P42/mnm phase of SnO2 containing 1.1×10²¹ lead atoms per cm³ in place of 4.17% of its tin atoms, periodic array of neutral dopants, at the undoped r2SCAN lattice, site symmetry mmm by r2SCAN meta-GGA (remark: not checked against measurements) => mean NN distance dNN of Pb 2.138 Å, min. NN distance of Pb 2.123 Å, maximum nearest-neighbour distance of Pb 2.146 Å, magnitude of the Pb off-centring from the lattice site 0.00 Å, avg. NN bond length of the replaced host atom (undoped) 2.064 Å
SiGe (F-43m) at 6.25% Pb occupancy of the Ge site (1.5×10²¹ Pb atoms per cm³), ordered alloy, neutral dopants in a periodic supercell, undoped r2SCAN lattice parameters, -43m site symmetry by r2SCAN meta-GGA (remark: not checked against measurements) => mean NN distance dNN of Pb 2.575 Å, magnitude of the Pb off-centring from the lattice site 0.00 Å, avg. NN bond length of the replaced host atom (undoped) 2.402 Å